YNiAl (space group Pbcm) by DFT-r2SCAN → volume per atom 18.2 Å³ per atom
AlCr₃Hf₂ (space group No. 166) by DFT-r2SCAN → volume per atom 16.8 Å³ per atom
C₈H₈Br₂Pt (space group No. 14) by r2SCAN+rVV10 → volume per atom 11.7 Å³ per atom
CuPtFe (space group No. 44) by DFT-r2SCAN → volume per atom 13.2 Å³ per atom
MoTaBa₂N₅ (space group No. 36) by DFT-r2SCAN → volume per atom 16.7 Å³ per atom
GaNi₁₄V (space group No. 123) by DFT-r2SCAN → volume per atom 10.8 Å³ per atom
Tb4Co3Ga16 (space group P4/mmm) by DFT-r2SCAN → volume per atom 17.1 Å³ per atom
AuZrGe (space group No. 62) by DFT-r2SCAN → volume per atom 18.2 Å³ per atom
Rb2Ti4O9 (space group C2/m) by DFT-r2SCAN → volume per atom 14.0 Å³ per atom
NpBi₃Ag₃S₈ (space group No. 166) by DFT-r2SCAN → volume per atom 23.5 Å³ per atom
AgBr₂Cl (space group No. 8) by r2SCAN+rVV10 → volume per atom 26.4 Å³ per atom
CePbF₆ (space group No. 13) by DFT-r2SCAN → volume per atom 15.2 Å³ per atom